First-principles data

Compound, System, Method, Remark, "ΔE_rxn per molecule (vs uncoated surface + gas, negative if favourable) [eV]", Area-normalized reaction energy with respect to the uncoated substrate and the vapor (negative values favorable) [eV/nm²], Bare-substrate work function [eV]
clean Cu(111), "ordered monolayer of the amine C8H19N (R-NH2 → RNH2*, R = octyl), Γ = 4.55 molecules nm⁻², 1/cell", rev-vdW-DF2, not checked against measurements, -1.17, -5.4, 5.08